Calculations on holes in K4ZnP2 [#166] with HSE06 + SOC yield a (S²σ/τ)_max at T = 300 K of 17 ×10¹⁰ W/(m K² s), a (S²σ/τ)_max at T = 600 K of 19 ×10¹⁰ W/(m K² s) and a (S²σ/τ)_max at T = 900 K of 19 ×10¹⁰ W/(m K² s).
With DFT-r2SCAN, we obtain for Hf2Ni2InSb [#122] a largest squared electromechanical coupling factor for thickness-shear vibration of 0.0 %, a max. e31,f (clamped film) of 0.08 C m⁻² and a maximum piezoelectric energy-harvesting figure of merit (FOM) of 0.03 GPa.
With r2SCAN + SOC, we obtain for holes in Sr3(BO3)2 [R-3c] a S (300 K, doping 1e+18 cm⁻³) of 706 μV K⁻¹, a S (300 K, doping 1e+19 cm⁻³) of 508 μV K⁻¹, a S (300 K, doping 1e+20 cm⁻³) of 311 μV K⁻¹ and a S (300 K, doping 1e+21 cm⁻³) of 130 μV K⁻¹.
Calculations on MgCrVO4 [#74] with r2SCAN+U yield a total magnetic moment per atom of 0.1 μB/atom.
Calculations on electrons in ordered Sr0.25Ca0.75S [#65] with r2SCAN + SOC yield a S (900 K, doping 1e+18 cm⁻³) of -646 μV K⁻¹, a S (900 K, doping 1e+19 cm⁻³) of -448 μV K⁻¹, a S (900 K, doping 1e+20 cm⁻³) of -255 μV K⁻¹ and a S (900 K, doping 1e+21 cm⁻³) of -95 μV K⁻¹.
Calculations on YBiV2O8 [#119] (calculated at 300 K) with DFT-r2SCAN yield a 100 × F_cubic/F_harmonic at classical thermal displacements of 14, a percentage contribution of four-phonon processes to the scattering of heat-carrying phonons of 11 and a tunnelling contribution as a percentage of thermal conductivity of 11.
With DFT-r2SCAN, we obtain for SrAuSi3 [#107] (remark: without LO-TO splitting) a highest optical phonon frequency at Γ of 356 cm⁻¹.
Calculations on CaMnTe2 [P-3m1] with r2SCAN+rVV10 and HSE06 yield a frequency ω of the strongest infrared-active mode of 159 cm⁻¹, an IIR of the strongest band of 518 km/mol, a sum of infrared (IR) band intensities of 1123 km/mol and a highest LO frequency of the IR-active modes of 251 cm⁻¹.
Calculations on LuBiO4 [#14] with r2SCAN + SOC (remark: The undoped crystal's own electrons and holes change the coefficient by 10 μV/K or more up to 10¹⁹ per cm³ at 900 K, and the second set's often at heavier doping and lower temperature too. Those values, of which some even have their sign reversed, hang on the gap, and on giving electrons and holes the same relaxation time. r2SCAN usually makes a gap too narrow. HSE06 gives these bands a gap of 2.15 eV; The holes are so heavy that they may hop rather than move in bands, which the calculation assumes) yield a relaxation-time-normalized electrical conductivity of the undoped crystal at 900 K of 0.015 ×10¹⁸ per Ω m s.
With DFT-r2SCAN, we obtain for Na3Ca3GaP4 [P63mc] (at 300 K) a frequency below which phonons contribute 50% of κL of 45 cm⁻¹ and a frequency below which phonons contribute 90% of κL of 156 cm⁻¹.
Calculations on monosodium phosphoramidate (NaPO3NH3) [#173] with DFT-r2SCAN yield a Raman shift Δν̃ of the most intense peak of 3029 cm⁻¹, a strongest Raman peak area as % of total spectral area of 23, a scattering efficiency of the strongest Raman-active phonon of 69 ×10⁻⁹ per cm per sr, a Raman efficiency summed over all modes of 300 ×10⁻⁹ per cm per sr and a directionally averaged high-frequency permittivity of 2.41.
With DFT-r2SCAN, we obtain for CALYO (CaYAlO4) [#107] a refractive index n⊥ for polarisation normal to c of 1.943 and a refractive index for light polarized along the c axis of 1.974. In experiments on CaYAlO4 (I4/mmm), the refractive index is 1.929 (at 589 nm, greatest principal value).
Calculations on holes in HfAuGa [#187] with HSE06 + SOC yield a S (600 K, doping 1e+18 cm⁻³) of -17 μV K⁻¹, a S (600 K, doping 1e+19 cm⁻³) of -16 μV K⁻¹, a S (600 K, doping 1e+20 cm⁻³) of -15 μV K⁻¹ and a S (600 K, doping 1e+21 cm⁻³) of 4 μV K⁻¹.
With DFT-HSE06, we obtain for Ba3Te2S [#71] a high-frequency relative permittivity of 4.99, a n of 2.23, a birefringence of 0.005, a reflectivity below the band gap of 0.146 and an electronic polarisability of 32.3 Å³ per formula unit.
Calculations on copper bismuth oxide (Bi2CuO4) [#130] (calculated at 600 K) with DFT-r2SCAN yield a phonon thermal conductivity of 2.5 W/(m K), a lattice thermal conductivity without isotope scattering of 2.5 W/(m K), a phonon thermal conductivity for a grain size of 100 nm of 2.0 W/(m K), a lattice heat diffusivity of 0.96 mm²/s, a CV of 2.61 MJ/(m³ K) and a specific-heat-weighted anharmonic phonon linewidth in percent of frequency of 5.6.
With DFT-r2SCAN, we obtain for lithium gallosilicate bromide sodalite (Li4Ga3Si3O12Br) an average self-force constant of Li of 55 N/m, an average self-force constant of Ga of 411 N/m, an average self-force constant of Si of 753 N/m, an average self-force constant of O of 329 N/m and an average self-force constant of Br of 32 N/m.